Relaxed structures from a DFT study of MgCp2 adsorbed on aminated monoclinic HfO2(001), with 3.8 bridging NH2 and 3.8 bridging OH per nm²

They can include metastable forms and reference structures, such as a clean host or a free molecule. Learned potentials proposed many of the starting structures, and made any amorphous part.

A slab (C10H34Hf32MgN8O64), relaxed in r2SCAN+rVV10 with the first 40 atoms held:
149
Lattice="10.179 0 0 0 10.3684 0 0 0 33" pbc="T T F"
H 4.284 1.05 5.001
H 9.373 1.047 5
H 4.287 6.232 5
H 9.374 6.232 5.001
H 3.098 2.048 5.49
H 8.188 2.046 5.488
H 3.101 7.231 5.486
H 8.187 7.23 5.488
N 3.767 1.36 5.815
N 8.857 1.359 5.814
N 3.769 6.543 5.813
N 8.856 6.543 5.814
O 4.429 3.962 6.258
O 9.518 3.962 6.258
O 4.428 9.146 6.258
O 9.518 9.146 6.258
H 0.518 0.019 6.366
H 5.608 0.019 6.365
H 0.519 5.203 6.365
H 5.607 5.203 6.369
O 1.145 0.739 6.639
O 6.234 0.739 6.64
O 1.146 5.925 6.638
O 6.234 5.923 6.642
Hf 2.993 4.974 7.156
Hf 8.082 4.974 7.157
Hf 2.992 10.159 7.157
Hf 8.082 10.158 7.157
Hf 5.071 2.413 7.383
Hf 10.161 2.412 7.382
Hf 5.071 7.597 7.383
Hf 10.16 7.596 7.383
O 1.775 3.385 7.637
O 6.864 3.384 7.637
O 1.775 8.568 7.637
O 6.864 8.569 7.637
O 3.574 1.24 8.471
O 8.664 1.239 8.471
O 3.574 6.424 8.47
O 8.663 6.423 8.471
O 4.04 3.9 8.775
O 9.13 3.896 8.773
O 4.035 9.081 8.776
O 9.13 9.08 8.77
O 0.785 1.688 9.325
O 5.868 1.696 9.333
O 0.785 6.872 9.326
O 5.866 6.882 9.335
Hf 2.464 2.778 9.657
Hf 7.551 2.78 9.656
Hf 2.464 7.958 9.658
Hf 7.556 7.958 9.654
Hf 4.696 0.222 10.108
Hf 9.787 0.223 10.105
Hf 4.7 5.407 10.116
Hf 9.79 5.405 10.108
O 1.324 4.303 10.37
O 6.419 4.317 10.357
O 1.315 9.475 10.373
O 6.414 9.489 10.357
O 3.129 1.336 11.042
O 8.216 1.332 11.043
O 8.221 6.516 11.041
O 3.121 6.519 11.071
O 3.627 3.844 11.329
O 8.718 3.841 11.327
O 3.618 9.023 11.336
O 8.718 9.019 11.32
O 0.339 0.866 12.006
O 5.423 0.854 12.012
O 5.421 6.042 12.03
O 0.346 6.056 12.014
Hf 2.056 4.949 12.278
Hf 7.158 4.956 12.27
Hf 2.053 10.13 12.268
Hf 7.146 10.13 12.254
Hf 4.302 2.406 12.707
Hf 9.377 2.401 12.714
Hf 4.264 7.575 12.735
Hf 9.386 7.589 12.718
O 0.907 3.449 13.009
O 6.022 3.429 12.984
O 5.965 8.643 13.009
O 0.893 8.66 13.064
O 2.719 1.274 13.597
O 7.8 1.276 13.6
O 7.823 6.471 13.599
O 2.665 6.451 13.682
O 3.205 3.941 13.898
O 8.302 3.957 13.91
O 3.175 9.116 13.918
O 8.269 9.127 13.872
O 4.968 1.822 14.736
O 10.056 1.804 14.728
O 4.925 7.01 14.732
O 10.059 7.013 14.767
Hf 6.745 7.942 14.943
Hf 1.683 2.747 14.956
Hf 6.787 2.747 14.96
Hf 1.666 7.96 15.032
Hf 3.752 0.229 15.207
Hf 8.835 0.204 15.21
Hf 3.759 5.386 15.246
Hf 8.842 5.417 15.265
O 0.536 4.418 15.628
O 5.611 4.445 15.554
O 5.602 9.639 15.678
O 0.528 9.653 15.694
H 6.238 5.19 15.826
H 1.147 0.01 15.983
H 6.233 10.345 15.985
O 2.314 1.231 16.124
O 7.412 1.213 16.127
H 1.059 5.059 16.149
O 7.277 6.36 16.05
O 2.381 6.45 16.291
N 8.064 8.959 16.495
N 2.975 3.803 16.56
N 8.034 3.819 16.55
N 2.971 9.052 16.581
H 3.655 3.108 16.849
H 8.771 8.28 16.758
H 8.697 3.126 16.879
H 3.754 8.495 16.914
H 2.414 3.992 17.388
H 7.527 4.134 17.372
H 7.592 9.216 17.355
H 2.506 9.443 17.394
H 8.666 6.324 17.617
H 5.606 7.866 17.593
H 5.503 5.173 17.71
C 9.61 6.353 18.151
Mg 2.801 6.623 18.244
C 5.061 5.861 18.41
C 5.115 7.278 18.353
H 9.889 8.547 18.465
H 10.036 4.207 18.558
C 0.095 5.249 18.722
C 0.019 7.53 18.66
C 4.534 7.785 19.54
C 4.46 5.503 19.642
C 1.088 5.728 19.59
C 1.034 7.163 19.56
H 4.434 8.829 19.802
H 4.288 4.494 19.989
H 1.556 7.832 20.23
H 1.68 5.13 20.268
C 4.151 6.686 20.339
H 3.665 6.744 21.302

A slab (C10H34Hf32MgN8O64), relaxed in r2SCAN+rVV10 with the first 40 atoms held:
149
Lattice="10.179 0 0 0 10.3684 0 0 0 33" pbc="T T F"
H 4.284 1.05 5.001
H 9.373 1.047 5
H 4.287 6.232 5
H 9.374 6.232 5.001
H 3.098 2.048 5.49
H 8.188 2.046 5.488
H 3.101 7.231 5.486
H 8.187 7.23 5.488
N 3.767 1.36 5.815
N 8.857 1.359 5.814
N 3.769 6.543 5.813
N 8.856 6.543 5.814
O 4.429 3.962 6.258
O 9.518 3.962 6.258
O 4.428 9.146 6.258
O 9.518 9.146 6.258
H 0.518 0.019 6.366
H 5.608 0.019 6.365
H 0.519 5.203 6.365
H 5.607 5.203 6.369
O 1.145 0.739 6.639
O 6.234 0.739 6.64
O 1.146 5.925 6.638
O 6.234 5.923 6.642
Hf 2.993 4.974 7.156
Hf 8.082 4.974 7.157
Hf 2.992 10.159 7.157
Hf 8.082 10.158 7.157
Hf 5.071 2.413 7.383
Hf 10.161 2.412 7.382
Hf 5.071 7.597 7.383
Hf 10.16 7.596 7.383
O 1.775 3.385 7.637
O 6.864 3.384 7.637
O 1.775 8.568 7.637
O 6.864 8.569 7.637
O 3.574 1.24 8.471
O 8.664 1.239 8.471
O 3.574 6.424 8.47
O 8.663 6.423 8.471
O 4.041 3.897 8.77
O 9.125 3.896 8.775
O 4.04 9.082 8.773
O 9.129 9.083 8.775
O 0.777 1.697 9.333
O 5.874 1.689 9.327
O 0.778 6.88 9.332
O 5.873 6.873 9.327
Hf 2.466 2.774 9.654
Hf 7.554 2.774 9.659
Hf 2.462 7.964 9.656
Hf 7.554 7.963 9.657
Hf 4.701 0.221 10.108
Hf 9.79 0.222 10.117
Hf 4.697 5.407 10.105
Hf 9.785 5.405 10.108
O 1.325 4.304 10.357
O 6.405 4.291 10.373
O 1.329 9.501 10.357
O 6.414 9.488 10.37
O 3.132 1.331 11.042
O 3.127 6.516 11.042
O 8.219 6.52 11.042
O 8.211 1.335 11.071
O 3.628 3.835 11.32
O 8.708 3.839 11.336
O 3.629 9.025 11.327
O 8.717 9.028 11.329
O 0.332 0.858 12.03
O 5.435 0.872 12.014
O 0.334 6.038 12.011
O 5.428 6.05 12.007
Hf 2.057 4.946 12.254
Hf 7.142 4.947 12.268
Hf 2.069 10.14 12.27
Hf 7.146 10.133 12.278
Hf 4.297 2.405 12.718
Hf 9.354 2.391 12.735
Hf 4.288 7.586 12.714
Hf 9.392 7.59 12.707
O 0.876 3.459 13.01
O 0.934 8.613 12.982
O 5.997 8.633 13.009
O 5.983 3.476 13.064
O 2.734 1.287 13.599
O 2.712 6.46 13.599
O 7.808 6.458 13.597
O 7.755 1.267 13.682
O 3.18 3.943 13.873
O 8.265 3.932 13.918
O 3.213 9.142 13.909
O 8.295 9.126 13.898
O 10.015 1.827 14.733
O 4.968 6.989 14.728
O 10.059 7.006 14.736
O 4.97 1.829 14.768
Hf 1.656 2.759 14.945
Hf 6.756 2.776 15.032
Hf 1.698 7.931 14.959
Hf 6.774 7.931 14.956
Hf 8.849 0.202 15.246
Hf 3.747 5.389 15.21
Hf 8.843 5.414 15.207
Hf 3.753 0.233 15.265
O 0.522 9.63 15.551
O 5.626 9.603 15.627
O 0.514 4.456 15.679
O 5.619 4.47 15.695
H 1.15 0.006 15.822
H 1.145 5.162 15.985
H 6.238 5.195 15.983
O 2.188 1.177 16.051
O 2.323 6.397 16.127
O 7.405 6.417 16.125
H 6.149 10.243 16.149
O 7.471 1.266 16.291
N 2.977 3.775 16.496
N 2.944 9.002 16.55
N 8.061 3.869 16.581
N 8.065 8.989 16.561
H 3.684 3.096 16.758
H 8.844 3.312 16.914
H 3.607 8.309 16.879
H 8.744 8.293 16.852
H 2.506 4.033 17.356
H 7.596 4.26 17.394
H 7.505 9.18 17.388
H 2.437 9.316 17.371
H 3.577 1.135 17.622
H 0.509 2.724 17.613
H 0.433 0.029 17.692
C 4.521 1.163 18.154
Mg 7.894 1.441 18.244
C 10.161 0.702 18.401
C 0.023 2.12 18.365
H 4.796 3.356 18.479
H 4.952 9.384 18.55
C 5.189 0.057 18.718
C 5.108 2.338 18.668
C 9.562 0.32 19.627
C 6.183 0.533 19.586
C 6.126 1.969 19.564
C 9.616 2.603 19.559
H 9.507 3.643 19.836
H 9.4 9.673 19.96
H 6.648 2.635 20.237
C 9.242 1.49 20.341
H 6.778 10.301 20.26
H 8.756 1.529 21.305

A slab (C10H34Hf32MgN8O64), relaxed in r2SCAN+rVV10 with the first 40 atoms held:
149
Lattice="10.179 0 0 0 10.3684 0 0 0 33" pbc="T T F"
H 4.284 1.05 5.001
H 9.373 1.047 5
H 4.287 6.232 5
H 9.374 6.232 5.001
H 3.098 2.048 5.49
H 8.188 2.046 5.488
H 3.101 7.231 5.486
H 8.187 7.23 5.488
N 3.767 1.36 5.815
N 8.857 1.359 5.814
N 3.769 6.543 5.813
N 8.856 6.543 5.814
O 4.429 3.962 6.258
O 9.518 3.962 6.258
O 4.428 9.146 6.258
O 9.518 9.146 6.258
H 0.518 0.019 6.366
H 5.608 0.019 6.365
H 0.519 5.203 6.365
H 5.607 5.203 6.369
O 1.145 0.739 6.639
O 6.234 0.739 6.64
O 1.146 5.925 6.638
O 6.234 5.923 6.642
Hf 2.993 4.974 7.156
Hf 8.082 4.974 7.157
Hf 2.992 10.159 7.157
Hf 8.082 10.158 7.157
Hf 5.071 2.413 7.383
Hf 10.161 2.412 7.382
Hf 5.071 7.597 7.383
Hf 10.16 7.596 7.383
O 1.775 3.385 7.637
O 6.864 3.384 7.637
O 1.775 8.568 7.637
O 6.864 8.569 7.637
O 3.574 1.24 8.471
O 8.664 1.239 8.471
O 3.574 6.424 8.47
O 8.663 6.423 8.471
O 4.038 3.899 8.775
O 9.131 3.896 8.772
O 4.037 9.082 8.775
O 9.129 9.08 8.772
O 0.784 1.688 9.325
O 5.869 1.695 9.332
O 0.786 6.871 9.325
O 5.866 6.882 9.334
Hf 2.463 2.778 9.657
Hf 7.553 2.779 9.656
Hf 2.465 7.959 9.658
Hf 7.554 7.959 9.655
Hf 4.697 0.222 10.109
Hf 9.785 0.223 10.107
Hf 4.697 5.408 10.114
Hf 9.792 5.404 10.108
O 1.323 4.299 10.376
O 6.416 4.314 10.354
O 1.316 9.478 10.369
O 6.413 9.489 10.361
O 3.128 1.336 11.042
O 8.216 1.333 11.045
O 8.222 6.517 11.041
O 3.122 6.519 11.069
O 3.625 3.845 11.332
O 8.717 3.839 11.324
O 3.623 9.021 11.333
O 8.715 9.024 11.327
O 0.343 0.871 12.005
O 5.42 0.856 12.018
O 5.422 6.043 12.023
O 0.348 6.058 12.01
Hf 2.061 4.953 12.283
Hf 7.151 4.951 12.262
Hf 2.057 10.135 12.261
Hf 7.142 10.129 12.263
Hf 4.295 2.411 12.713
Hf 9.376 2.397 12.714
Hf 4.28 7.578 12.735
Hf 9.381 7.584 12.715
O 6.011 3.435 12.989
O 0.898 3.462 13.024
O 5.978 8.64 13.017
O 0.891 8.664 13.05
O 2.71 1.282 13.598
O 7.8 1.27 13.604
O 7.808 6.463 13.597
O 2.686 6.459 13.678
O 8.288 3.942 13.892
O 3.204 3.957 13.909
O 3.178 9.123 13.902
O 8.274 9.118 13.897
O 4.956 1.836 14.747
O 10.046 1.809 14.74
O 4.946 7.012 14.744
O 10.073 6.989 14.728
Hf 6.781 2.749 14.964
Hf 1.676 2.751 14.965
Hf 6.759 7.946 14.976
Hf 1.673 7.963 14.995
Hf 3.744 0.23 15.204
Hf 8.831 0.203 15.228
Hf 8.839 5.397 15.223
Hf 3.767 5.4 15.275
O 5.636 4.462 15.575
O 0.529 4.437 15.672
O 0.514 9.633 15.694
O 5.596 9.654 15.654
H 6.252 5.184 15.89
H 1.137 10.358 15.983
H 6.218 10.367 15.959
O 2.293 1.215 16.121
O 7.399 1.226 16.128
H 1.121 5.123 16.053
O 7.379 6.398 16.094
O 2.349 6.441 16.264
N 2.975 3.776 16.537
N 8.052 3.827 16.546
N 2.97 9.036 16.556
N 8.012 9.019 16.561
H 3.67 3.085 16.801
H 8.704 3.131 16.888
H 3.727 8.446 16.895
H 9.916 6.936 16.989
H 8.626 8.327 16.976
H 7.472 9.387 17.337
H 2.476 3.988 17.395
H 7.554 4.175 17.359
H 2.51 9.431 17.37
H 5.638 7.648 17.59
H 5.232 4.993 17.749
C 0.028 6.867 18.026
Mg 2.35 6.715 18.303
C 5.008 7.141 18.305
C 4.792 5.749 18.379
H 0.016 4.676 18.452
H 0.258 9.02 18.554
C 0.205 5.686 18.789
C 0.33 7.982 18.846
C 4.344 7.749 19.393
C 3.999 5.488 19.524
H 4.343 8.804 19.631
H 3.708 4.514 19.891
C 0.576 6.083 20.094
C 0.653 7.484 20.129
C 3.753 6.724 20.168
H 0.793 5.415 20.915
H 0.94 8.084 20.98
H 3.216 6.86 21.092

A slab (C10H34Hf32MgN8O64), relaxed in r2SCAN+rVV10 with the first 40 atoms held:
149
Lattice="10.179 0 0 0 10.3684 0 0 0 33" pbc="T T F"
H 4.284 1.05 5.001
H 9.373 1.047 5
H 4.287 6.232 5
H 9.374 6.232 5.001
H 3.098 2.048 5.49
H 8.188 2.046 5.488
H 3.101 7.231 5.486
H 8.187 7.23 5.488
N 3.767 1.36 5.815
N 8.857 1.359 5.814
N 3.769 6.543 5.813
N 8.856 6.543 5.814
O 4.429 3.962 6.258
O 9.518 3.962 6.258
O 4.428 9.146 6.258
O 9.518 9.146 6.258
H 0.518 0.019 6.366
H 5.608 0.019 6.365
H 0.519 5.203 6.365
H 5.607 5.203 6.369
O 1.145 0.739 6.639
O 6.234 0.739 6.64
O 1.146 5.925 6.638
O 6.234 5.923 6.642
Hf 2.993 4.974 7.156
Hf 8.082 4.974 7.157
Hf 2.992 10.159 7.157
Hf 8.082 10.158 7.157
Hf 5.071 2.413 7.383
Hf 10.161 2.412 7.382
Hf 5.071 7.597 7.383
Hf 10.16 7.596 7.383
O 1.775 3.385 7.637
O 6.864 3.384 7.637
O 1.775 8.568 7.637
O 6.864 8.569 7.637
O 3.574 1.24 8.471
O 8.664 1.239 8.471
O 3.574 6.424 8.47
O 8.663 6.423 8.471
O 4.04 3.897 8.772
O 9.126 3.896 8.775
O 4.041 9.081 8.772
O 9.127 9.083 8.776
O 0.777 1.697 9.333
O 5.875 1.688 9.326
O 0.779 6.879 9.332
O 5.872 6.873 9.326
Hf 2.465 2.775 9.655
Hf 7.555 2.775 9.659
Hf 2.463 7.963 9.655
Hf 7.552 7.962 9.657
Hf 4.703 0.221 10.108
Hf 9.787 0.224 10.114
Hf 4.695 5.408 10.106
Hf 9.787 5.406 10.109
O 1.324 4.304 10.361
O 6.406 4.294 10.369
O 1.327 9.5 10.353
O 6.413 9.484 10.375
O 3.133 1.333 11.042
O 3.126 6.517 11.044
O 8.218 6.52 11.042
O 8.211 1.335 11.069
O 3.625 3.84 11.327
O 8.712 3.836 11.333
O 3.628 9.023 11.323
O 8.714 9.029 11.332
O 0.332 0.859 12.024
O 5.438 0.874 12.011
O 0.33 6.038 12.018
O 5.432 6.055 12.005
Hf 2.053 4.944 12.263
Hf 7.146 4.951 12.261
Hf 2.062 10.136 12.262
Hf 7.151 10.138 12.283
Hf 4.291 2.4 12.716
Hf 9.37 2.394 12.736
Hf 4.287 7.582 12.713
Hf 9.384 7.595 12.712
O 0.888 3.456 13.018
O 5.98 3.48 13.049
O 0.925 8.614 12.982
O 5.988 8.647 13.024
O 2.718 1.279 13.598
O 2.712 6.454 13.603
O 7.799 6.467 13.598
O 7.776 1.276 13.678
O 3.184 3.934 13.898
O 8.267 3.94 13.902
O 3.2 9.127 13.891
O 8.294 9.142 13.909
O 4.982 1.804 14.728
O 10.034 1.833 14.748
O 4.957 6.994 14.74
O 10.046 7.021 14.745
Hf 1.669 2.764 14.98
Hf 6.762 2.78 14.995
Hf 1.693 7.931 14.959
Hf 6.766 7.937 14.965
Hf 3.748 0.213 15.223
Hf 3.742 5.387 15.227
Hf 8.833 5.416 15.204
Hf 8.857 0.218 15.275
O 0.551 9.649 15.554
O 0.505 4.472 15.656
O 5.604 4.45 15.694
O 5.618 9.622 15.674
H 1.168 0.003 15.867
H 1.128 5.185 15.96
H 6.226 5.175 15.982
O 2.288 1.215 16.096
O 2.31 6.41 16.127
O 7.382 6.401 16.121
H 6.21 10.31 16.051
O 7.434 1.257 16.263
N 2.96 9.011 16.544
N 8.07 8.962 16.537
N 2.922 3.837 16.562
N 8.057 3.852 16.555
H 8.764 8.269 16.799
H 8.814 3.264 16.895
H 3.612 8.314 16.887
H 4.823 1.77 16.99
H 3.534 3.146 16.98
H 2.384 4.212 17.337
H 7.597 4.248 17.369
H 7.571 9.173 17.395
H 2.46 9.358 17.357
H 0.501 2.595 17.658
H 0.193 10.289 17.663
C 5.115 1.702 18.026
C 9.898 0.624 18.328
Mg 7.438 1.534 18.303
C 10.072 2.022 18.344
H 5.083 9.881 18.455
H 5.369 3.854 18.55
C 5.282 0.521 18.79
C 5.432 2.815 18.844
C 9.116 0.266 19.455
C 9.391 2.54 19.467
H 9.354 3.577 19.771
H 8.856 9.63 19.76
C 5.66 0.916 20.094
C 5.754 2.316 20.126
C 8.834 1.449 20.175
H 5.871 0.246 20.915
H 6.051 2.913 20.976
H 8.291 1.51 21.105

A slab (C10H34Hf32MgN8O64), relaxed in r2SCAN+rVV10 with the first 40 atoms held:
149
Lattice="10.179 0 0 0 10.3684 0 0 0 33" pbc="T T F"
H 4.284 1.05 5.001
H 9.373 1.047 5
H 4.287 6.232 5
H 9.374 6.232 5.001
H 3.098 2.048 5.49
H 8.188 2.046 5.488
H 3.101 7.231 5.486
H 8.187 7.23 5.488
N 3.767 1.36 5.815
N 8.857 1.359 5.814
N 3.769 6.543 5.813
N 8.856 6.543 5.814
O 4.429 3.962 6.258
O 9.518 3.962 6.258
O 4.428 9.146 6.258
O 9.518 9.146 6.258
H 0.518 0.019 6.366
H 5.608 0.019 6.365
H 0.519 5.203 6.365
H 5.607 5.203 6.369
O 1.145 0.739 6.639
O 6.234 0.739 6.64
O 1.146 5.925 6.638
O 6.234 5.923 6.642
Hf 2.993 4.974 7.156
Hf 8.082 4.974 7.157
Hf 2.992 10.159 7.157
Hf 8.082 10.158 7.157
Hf 5.071 2.413 7.383
Hf 10.161 2.412 7.382
Hf 5.071 7.597 7.383
Hf 10.16 7.596 7.383
O 1.775 3.385 7.637
O 6.864 3.384 7.637
O 1.775 8.568 7.637
O 6.864 8.569 7.637
O 3.574 1.24 8.471
O 8.664 1.239 8.471
O 3.574 6.424 8.47
O 8.663 6.423 8.471
O 4.038 3.898 8.774
O 9.128 3.897 8.774
O 4.037 9.082 8.776
O 9.128 9.081 8.775
O 0.784 1.688 9.327
O 5.871 1.69 9.328
O 0.782 6.873 9.327
O 5.871 6.875 9.329
Hf 2.464 2.776 9.657
Hf 7.553 2.776 9.656
Hf 2.463 7.96 9.657
Hf 7.553 7.96 9.657
Hf 4.697 0.223 10.111
Hf 9.788 0.222 10.11
Hf 4.697 5.407 10.11
Hf 9.787 5.407 10.11
O 1.319 4.299 10.369
O 6.41 4.301 10.367
O 1.319 9.481 10.373
O 6.409 9.484 10.369
O 3.127 1.333 11.048
O 8.218 1.333 11.046
O 3.127 6.518 11.047
O 8.217 6.518 11.046
O 3.625 3.839 11.329
O 8.713 3.84 11.33
O 3.624 9.024 11.335
O 8.715 9.024 11.332
O 0.342 0.871 12.013
O 5.429 0.869 12.014
O 0.341 6.056 12.014
O 5.428 6.054 12.015
Hf 2.057 4.95 12.268
Hf 7.146 4.951 12.267
Hf 2.058 10.134 12.273
Hf 7.145 10.132 12.268
Hf 4.288 2.401 12.721
Hf 9.376 2.4 12.719
Hf 4.286 7.587 12.724
Hf 9.379 7.588 12.723
O 0.89 3.468 13.03
O 5.984 3.466 13.03
O 5.982 8.649 13.032
O 0.892 8.656 13.043
O 2.711 1.278 13.614
O 7.797 1.276 13.608
O 2.706 6.463 13.615
O 7.8 6.462 13.611
O 3.188 3.941 13.896
O 8.278 3.941 13.901
O 3.189 9.126 13.911
O 8.276 9.122 13.902
O 10.048 1.816 14.748
O 4.964 1.818 14.753
O 4.962 7 14.755
O 10.051 7.004 14.759
Hf 1.674 2.757 14.978
Hf 6.774 2.758 14.98
Hf 1.679 7.947 14.998
Hf 6.767 7.944 14.985
Hf 3.749 0.215 15.24
Hf 8.842 0.209 15.227
Hf 3.746 5.399 15.223
Hf 8.839 5.4 15.226
O 5.607 4.446 15.685
O 0.518 4.452 15.687
O 0.522 9.637 15.702
O 5.616 9.635 15.678
H 1.14 5.17 15.982
H 6.229 5.165 15.972
H 6.231 10.342 16.003
H 1.144 10.357 15.994
O 2.3 1.226 16.138
O 7.419 1.233 16.135
O 2.314 6.409 16.145
O 7.4 6.408 16.137
N 2.961 3.826 16.544
N 8.069 3.827 16.561
N 2.982 9.008 16.568
N 8.062 9.009 16.563
H 3.626 3.138 16.875
H 8.733 3.132 16.881
H 3.661 8.331 16.896
H 8.725 8.317 16.893
H 5.112 1.762 17.26
H 2.436 4.13 17.357
H 7.543 4.125 17.376
H 2.481 9.328 17.389
H 7.531 9.311 17.374
H 6.251 5.953 18.128
C 5.058 1.674 18.336
H 3.574 5.963 18.514
H 2.871 1.67 18.756
H 7.213 1.548 18.863
C 5.733 5.718 19.049
C 3.884 1.638 19.133
C 6.184 1.566 19.192
C 4.327 5.735 19.257
Mg 5.081 3.565 19.698
C 6.352 5.423 20.291
C 4.288 1.508 20.484
C 5.705 1.465 20.521
H 7.417 5.36 20.467
C 4.084 5.45 20.625
H 3.115 5.403 21.1
H 3.63 1.441 21.338
C 5.335 5.258 21.264
H 6.312 1.369 21.409
H 5.485 5.03 22.309

A slab (C10H34Hf32MgN8O64), relaxed in r2SCAN+rVV10 with the first 40 atoms held:
149
Lattice="10.179 0 0 0 10.3684 0 0 0 33" pbc="T T F"
H 4.284 1.05 5.001
H 9.373 1.047 5
H 4.287 6.232 5
H 9.374 6.232 5.001
H 3.098 2.048 5.49
H 8.188 2.046 5.488
H 3.101 7.231 5.486
H 8.187 7.23 5.488
N 3.767 1.36 5.815
N 8.857 1.359 5.814
N 3.769 6.543 5.813
N 8.856 6.543 5.814
O 4.429 3.962 6.258
O 9.518 3.962 6.258
O 4.428 9.146 6.258
O 9.518 9.146 6.258
H 0.518 0.019 6.366
H 5.608 0.019 6.365
H 0.519 5.203 6.365
H 5.607 5.203 6.369
O 1.145 0.739 6.639
O 6.234 0.739 6.64
O 1.146 5.925 6.638
O 6.234 5.923 6.642
Hf 2.993 4.974 7.156
Hf 8.082 4.974 7.157
Hf 2.992 10.159 7.157
Hf 8.082 10.158 7.157
Hf 5.071 2.413 7.383
Hf 10.161 2.412 7.382
Hf 5.071 7.597 7.383
Hf 10.16 7.596 7.383
O 1.775 3.385 7.637
O 6.864 3.384 7.637
O 1.775 8.568 7.637
O 6.864 8.569 7.637
O 3.574 1.24 8.471
O 8.664 1.239 8.471
O 3.574 6.424 8.47
O 8.663 6.423 8.471
O 4.038 3.899 8.776
O 9.131 3.896 8.772
O 4.037 9.082 8.775
O 9.129 9.08 8.772
O 0.784 1.688 9.325
O 5.869 1.695 9.332
O 0.786 6.871 9.325
O 5.866 6.881 9.333
Hf 2.462 2.778 9.657
Hf 7.553 2.779 9.656
Hf 2.465 7.959 9.658
Hf 7.554 7.96 9.655
Hf 4.697 0.223 10.109
Hf 9.785 0.223 10.107
Hf 4.697 5.408 10.114
Hf 9.792 5.405 10.108
O 1.323 4.3 10.376
O 6.414 4.312 10.356
O 1.316 9.478 10.369
O 6.413 9.489 10.361
O 3.128 1.336 11.042
O 8.216 1.333 11.045
O 8.223 6.517 11.041
O 3.121 6.519 11.069
O 3.625 3.845 11.333
O 8.717 3.839 11.325
O 3.623 9.021 11.333
O 8.715 9.024 11.328
O 0.343 0.871 12.005
O 5.421 0.859 12.017
O 5.423 6.045 12.021
O 0.348 6.058 12.01
Hf 2.061 4.953 12.284
Hf 7.151 4.952 12.262
Hf 2.057 10.135 12.261
Hf 7.142 10.13 12.264
Hf 4.295 2.411 12.714
Hf 9.375 2.397 12.715
Hf 4.28 7.577 12.734
Hf 9.382 7.585 12.715
O 6.008 3.441 12.995
O 0.898 3.462 13.024
O 5.977 8.642 13.017
O 0.892 8.664 13.049
O 2.711 1.282 13.598
O 7.799 1.271 13.605
O 7.809 6.464 13.596
O 2.685 6.46 13.678
O 8.287 3.942 13.893
O 3.204 3.957 13.91
O 3.179 9.124 13.903
O 8.273 9.119 13.897
O 4.956 1.836 14.747
O 10.045 1.809 14.741
O 4.948 7.009 14.742
O 10.073 6.989 14.728
Hf 1.675 2.751 14.965
Hf 6.78 2.751 14.967
Hf 6.759 7.946 14.975
Hf 1.674 7.964 14.996
Hf 3.744 0.231 15.205
Hf 8.83 0.203 15.228
Hf 8.839 5.398 15.222
Hf 3.767 5.4 15.275
O 5.633 4.46 15.59
O 0.529 4.438 15.672
O 0.514 9.634 15.694
O 5.596 9.653 15.655
H 6.249 5.181 15.905
H 1.136 10.358 15.982
H 6.217 10.366 15.961
O 2.292 1.215 16.121
O 7.399 1.227 16.129
H 1.122 5.124 16.051
O 7.379 6.398 16.094
O 2.35 6.442 16.265
N 2.972 3.777 16.539
N 8.055 3.828 16.547
N 2.97 9.036 16.556
N 8.013 9.018 16.56
H 3.665 3.087 16.807
H 8.71 3.132 16.886
H 3.727 8.446 16.896
H 9.914 6.905 16.991
H 8.628 8.325 16.971
H 7.473 9.381 17.338
H 2.468 3.989 17.394
H 7.559 4.174 17.362
H 2.51 9.431 17.37
H 5.643 7.606 17.572
H 5.214 4.961 17.789
C 0.027 6.852 18.029
Mg 2.348 6.715 18.306
C 5.009 7.121 18.298
C 4.784 5.734 18.405
H 0.026 4.669 18.491
H 0.244 9.015 18.522
C 0.209 5.685 18.811
C 0.322 7.982 18.831
C 4.35 7.761 19.371
C 3.989 5.506 19.555
H 4.357 8.821 19.585
H 3.689 4.544 19.945
C 0.575 6.106 20.11
C 0.645 7.507 20.122
C 3.751 6.759 20.169
H 0.794 5.453 20.943
H 0.925 8.123 20.964
H 3.215 6.92 21.09
